crystal & symmetry & method & remark & formation enthalpy [eV atom⁻¹] \\
\hline
CrNbCN & R3m & PET-OMat-S (machine-learned potential) & - & -0.45 \\
TiMoTe4 & Pmn2_1 & PBE+D3(BJ) & - & -0.40 \\
WSn3S3Se5 & P3m1 & rev-vdW-DF2 & - & -0.33 \\
ZrNbGe4 & F222 & r2SCAN+rVV10 & doubtful: it includes the strain energy of another functional's geometry & -0.46 \\